First-principles data

## monoclinic Ge(SeO3)2 in #14, As_Ge
HSE06 hybrid DFT results
transition level above valence band (+1/-1): 3.68 eV
transition level below conduction band (+1/-1): 2.15 eV

## monoclinic Sr2Zr3O8 in #12, Zr_i
r2SCAN with HSE06 band edges results
transition level above valence band (+4/+3): 3.94 eV
transition level below conduction band (+4/+3): 1.56 eV
transition level above valence band (+1/0): 4.76 eV
transition level below conduction band (+1/0): 0.75 eV
transition level above valence band (0/-1): 5.08 eV
transition level below conduction band (0/-1): 0.42 eV

## Ba3SrSb2O9 in P-1, O vacancy, site 2i at 0.05 0.56 0.23
DD-RSH-CAM results
remark: further charges may be stable
transition level above valence band (+2/0): 4.25 eV
transition level below conduction band (+2/0): 2.60 eV

## trigonal SrCa2P2 in #164, Mn_Ca
r2SCAN+rVV10 with HSE06 band edges results
transition level above valence band (+2/+1): 0.14 eV
transition level below conduction band (+2/+1): 2.18 eV
transition level above valence band (+1/0): 0.31 eV
transition level below conduction band (+1/0): 2.01 eV

## CNAS (Ca3Al3NbSi2O14), B_Si
r2SCAN with HSE06 band edges results
transition level above valence band (0/-1): 1.93 eV
transition level below conduction band (0/-1): 3.66 eV

## Zn3BeTe4 in I-42m, Li on Zn's site, site 2a at 0 0 0
r2SCAN+rVV10 with HSE06 band edges results
transition level above valence band (0/-1): 0.07 eV
transition level below conduction band (0/-1): 2.72 eV

## monoclinic Sr2Hf3O8 in #12, Hf_i
DD-RSH-CAM results
transition level above valence band (+4/+3): 5.19 eV
transition level below conduction band (+4/+3): 2.45 eV
transition level above valence band (+1/0): 6.44 eV
transition level below conduction band (+1/0): 1.20 eV
transition level above valence band (0/-1): 6.44 eV
transition level below conduction band (0/-1): 1.20 eV

## TaVO5 in P21/c, V vacancy, site 4e at 0.15 0.74 0.56
HSE06 hybrid DFT results
transition level above valence band (+3/+2): 0.17 eV
transition level below conduction band (+3/+2): 3.43 eV
transition level above valence band (0/-1): 2.21 eV
transition level below conduction band (0/-1): 1.39 eV
transition level above valence band (-1/-5): 2.72 eV
transition level below conduction band (-1/-5): 0.88 eV

## tetragonal Ag2BeSiSe4 in #82, Si_Be
HSE06 hybrid DFT results
transition level above valence band (+2/0): 1.33 eV
transition level below conduction band (+2/0): 1.11 eV

## monoclinic hafnium dioxide, (Sr_Hf + F_O) complex
PBE0 results
remark: at or just beyond a band edge in HSE06
transition level above valence band (-1/-2): 6.16 eV
transition level below conduction band (-1/-2): 0.29 eV

## tetragonal yttrium orthoniobate, V_O
HSE06 hybrid DFT results
remark: further charges may be stable
transition level above valence band (+2/+1): 3.27 eV
transition level below conduction band (+2/+1): 2.19 eV
transition level above valence band (+1/0): 4.06 eV
transition level below conduction band (+1/0): 1.40 eV

## tetragonal Ba3InSe4Br in #140, V_Ba, site 8h at 0.15 0.65 0
DD-RSH-CAM results
remark: further charges may be stable
transition level above valence band (+2/0): 1.05 eV
transition level below conduction band (+2/0): 2.67 eV
transition level above valence band (0/-2): 1.31 eV
transition level below conduction band (0/-2): 2.41 eV

## orthorhombic ordered Cd0.25Zn0.75Se in #38, Zn_i
HSE06 hybrid DFT results
remark: further charges may be stable
transition level above valence band (+2/+1): 1.95 eV
transition level below conduction band (+2/+1): 0.08 eV
transition level above valence band (+1/0): 2.01 eV
transition level below conduction band (+1/0): 0.02 eV

## scheelite zirconium orthogermanate, V_Zr
HSE06 hybrid DFT results
remark: further charges may be stable
transition level above valence band (+3/+2): 1.04 eV
transition level below conduction band (+3/+2): 4.74 eV
transition level above valence band (+2/+1): 1.21 eV
transition level below conduction band (+2/+1): 4.56 eV
transition level above valence band (+1/0): 1.35 eV
transition level below conduction band (+1/0): 4.43 eV

## orthorhombic Y4GeO8 in #62, Cl_O, site 4c at 0.12 0.25 0.78
HSE06 hybrid DFT results
transition level above valence band (+1/-1): 3.63 eV
transition level below conduction band (+1/-1): 1.37 eV

## wurtzite ZnO in P63mc, Li on Zn's site next to a vacancy of O
PBE0 results
transition level above valence band (+1/-1): 2.60 eV

## WSeS in P-6m2, S vacancy
HSE06 hybrid DFT results
transition level above valence band (0/-1): 0.98 eV
transition level below conduction band (0/-1): 0.20 eV

## monoclinic antimony(III) sulfide in #12, Al_Sb, site 4i at 0.25 0 0.68
r2SCAN+rVV10 with HSE06 band edges results
remark: further charges may be stable
transition level above valence band (0/-2): 1.20 eV
transition level below conduction band (0/-2): 0.57 eV

## Ag3PS4 in Pmn21, S vacancy, site 4b at 0.22 0.66 0.57
DD-RSH-CAM results
remark: further charges may be stable
transition level above valence band (+2/+1): 0.59 eV
transition level below conduction band (+2/+1): 2.08 eV
transition level above valence band (+1/0): 0.66 eV
transition level below conduction band (+1/0): 2.01 eV

## double perovskite lanthanum zinc titanate, vanadium-on-Zn substitution
HSE06 hybrid DFT results
transition level above valence band (+3/+2): 1.37 eV
transition level below conduction band (+3/+2): 3.32 eV
transition level above valence band (+2/+1): 2.25 eV
transition level below conduction band (+2/+1): 2.44 eV
transition level above valence band (+1/0): 3.35 eV
transition level below conduction band (+1/0): 1.33 eV

## tetragonal CaZrV2O8 in #119, Vac_V, site 2b at 0 0 0.5
HSE06 hybrid DFT results
transition level above valence band (+3/+2): 0.85 eV
transition level below conduction band (+3/+2): 3.13 eV
transition level above valence band (+2/+1): 1.52 eV
transition level below conduction band (+2/+1): 2.46 eV
transition level above valence band (+1/-2): 2.55 eV
transition level below conduction band (+1/-2): 1.44 eV

## 3C-carborundum, (V_Si + B_Si) complex
HSE06 hybrid DFT results
remark: B_Si–v_Si(0) can rearrange into a lower defect; B_Si–v_Si can rearrange into a lower defect
transition level above valence band (0/-1): 1.12 eV
transition level below conduction band (0/-1): 1.11 eV

## alpha-trisilicon tetranitride, Ga_Si, site 6c at 0.09 0.83 0.29
HSE06 hybrid DFT results
remark: further charges may be stable
transition level above valence band (0/-1): 0.79 eV
transition level below conduction band (0/-1): 5.35 eV

## wurtzite AlN in P63mc, Li on Al's site next to S on N's site
PBE0 results
transition level above valence band (+2/+1): 0.79 eV
transition level above valence band (+1/0): 1.20 eV
transition level above valence band (0/-1): 1.69 eV

## orthorhombic SrCaZnP2 in #36, O_P, site 4a at 0 0.42 0.8
HSE06 hybrid DFT results
remark: further charges may be stable
transition level above valence band (+1/0): 0.97 eV
transition level below conduction band (+1/0): 0.03 eV

## orthorhombic Hf2N2S in #71, V_N
DD-RSH-CAM results
transition level above valence band (+3/+2): 1.17 eV
transition level below conduction band (+3/+2): 2.35 eV
transition level above valence band (+2/+1): 1.48 eV
transition level below conduction band (+2/+1): 2.05 eV
transition level above valence band (+1/0): 3.06 eV
transition level below conduction band (+1/0): 0.47 eV

## orthorhombic Cd2BeO3 in #36, Be_i
r2SCAN with HSE06 band edges results
remark: further charges may be stable
transition level above valence band (+2/+1): 2.03 eV
transition level below conduction band (+2/+1): 0.12 eV
transition level above valence band (+1/0): 2.12 eV
transition level below conduction band (+1/0): 0.03 eV

## tetragonal ordered Mg0.2Cd0.8Te in #119, Al_Mg
HSE06 hybrid DFT results
transition level above valence band (+1/0): 1.84 eV
transition level below conduction band (+1/0): 0.02 eV

## tetragonal lanthanum copper oxyselenide in #129, Zr_La
HSE06 hybrid DFT results
transition level above valence band (+1/0): 1.81 eV
transition level below conduction band (+1/0): 0.90 eV

## gallium mononitride, (N_i + P_N) complex
HSE06 hybrid DFT results
transition level above valence band (+1/0): 1.80 eV
transition level below conduction band (+1/0): 1.40 eV
transition level above valence band (0/-1): 2.84 eV
transition level below conduction band (0/-1): 0.36 eV

## SrZn2Sb2 in P-3m1, Zn on Sb's site
r2SCAN+rVV10 with HSE06 band edges results
transition level above valence band (+1/0): 0.11 eV
transition level below conduction band (+1/0): 0.26 eV
transition level above valence band (0/-1): 0.20 eV
transition level below conduction band (0/-1): 0.18 eV

## monoclinic Ti2Rh2SbAs in #6, V_Rh, site 1a at 0.24 0 1.0
HSE06 hybrid DFT results
transition level above valence band (-2/-3): 1.22 eV
transition level below conduction band (-2/-3): 0.28 eV